Calculated properties

Within r²SCAN with semicore states, an In atom (bonded to 6 O at 2.18 to 2.29 Å) in a-In$_2$O$_3$ (undefected host, quenched structure no. 5) (remark: such values missed their lab check, which had only other elements; a learned potential made the glass) is found to have a ¹¹⁵In nuclear quadrupole coupling constant (C_Q) of 189 MHz.
An In atom (neighbours O at 2.18, 2.20, 2.22, 2.26 and 2.32 Å; H at 1.78 Å; nearest metal In at 3.08 Å; 1.78 Å from the defect) at interstitial H (charge -1; as H on metal; nearest metals In at 1.8 Å, In at 2.3 Å, In at 2.5 Å, In at 3.1 Å and In at 3.1 Å) in amorphous indium-zinc oxide (5:1 In:Zn) was studied in HSE06 on r²SCAN geometries (remark: such values missed their lab check, which had only other elements; a learned potential made the glass; usually not the lowest form at this charge; includes a lasting rearrangement of the glass), where its ¹¹⁵In nuclear quadrupole coupling constant (C_Q) equals -280 MHz and its quadrupolar asymmetry parameter η$_Q$ equals 0.71.
Within HSE06 on r²SCAN geometries, an In atom (with a share of the trapped electrons; neighbours O at 2.09, 2.23, 2.28 and 2.32 Å; nearest metal Zn at 3.12 Å; 2.8 Å from the defect) at interstitial H (charge -1; as a hydroxyl; nearest metals In at 2.4 Å, In at 2.6 Å, Zn at 2.7 Å, Zn at 2.7 Å and In at 2.8 Å) in amorphous In-Zn oxide (In:Zn = 2:1) (remark: such values missed their lab check, which had only other elements; a learned potential made the glass; it may ionize in a larger cell; metals trap two of the electrons, and in HSE06 such forms are almost never as stable as charge +1) is found to have a ¹¹⁵In nuclear quadrupole coupling constant (C_Q) of -178 MHz and a quadrupolar asymmetry parameter η$_Q$ of 0.85.
An In atom (bonded to 5 O; to 6 O without the defect; 3.51 Å from the defect) at interstitial H (charge -1; as a hydroxyl; nearest metals In at 2.5 Å, In at 2.6 Å, In at 2.7 Å, Ga at 2.8 Å and Ga at 3.1 Å) in amorphous indium-gallium oxide (2:1 In:Ga) was studied in LAK on r²SCAN geometries (remark: such values missed their lab check, which had only other elements; a learned potential made the glass; metals trap two of the electrons, and in HSE06 such forms are almost never as stable as charge +1; includes a lasting rearrangement of the glass), where its ¹¹⁵In nuclear quadrupole coupling constant (C_Q) equals 170 MHz.